Simulation summary

| compound | symmetry | system | method | result |
|---|---|---|---|---|
| niobium arsenide Nb4As3 | Cmcm | (001) face | the study of adsorption in HSE06+D4 (starting from r2SCAN's structures) | E_ads(H) from HSE06+D4 -1.04 eV |
| WRh2Zn | I4/mmm | (112) surface | the study of adsorption in HSE06+D4 (starting from r2SCAN's structures) | E_ads(H) from HSE06+D4 -0.97 eV; CO adsorption energy (HSE06+D4) -2.348 eV; difference in adsorption energies (H minus CO) at the HSE06-D4 level 1.37 eV |
| ordered Hf1.5Zr0.5N(10-1) slab | C2/m | - | the study of adsorption in HSE06+D4 (starting from r2SCAN's structures) | E_ads(H) from HSE06+D4 -1.71 eV |
| rock-salt niobium carbide(100) slab | - | - | the study of adsorption in HSE06+D4 (starting from r2SCAN's structures) | E_ads(H) from HSE06+D4 0.273 eV |